Computed values

[HSE06] Ru4RhNi(11-20) (space group No. 156), 8.0 Å film: work function = 4.38 eV
[SOGGA11] ZrVO4 (space group No. 13), neutral zirconium vacancy (Vac_{Zr}), 24-atom cell: net spin moment of the cell = 0.000 μB, largest spin moment on one atom = 0.000 μB
[r²SCAN] HfCoNiIn (space group No. 216) (remark: doubtful): volume = 15.3 Å³/atom
[optB88-vdW] MnPt3O8 (space group No. 166), sheet, 1 layer (remark: not the ground state): electron affinity = 6.30 eV
[r²SCAN+D3(BJ)-ATM] CdIn4Sb4S(11-20) (space group No. 160), 9.1 Å film: ionization potential = 4.95 eV
[HSE06+D3(BJ)] NbMo2Se4Te2 (space group No. 8), sheet, 1 layer: density of states within about 0.2 eV of the Fermi level = 0.292 states/eV per atom
[SG4] Ta2Co(1 0 0) (space group No. 140), 12.1 Å film: density of states within about 0.2 eV of the Fermi level = 1.026 states/eV per atom
[GGA-PBEsol] Hf2CrB6(10-10) (space group No. 191), 18.4 Å film: magnetic moment = 0.13 μB/atom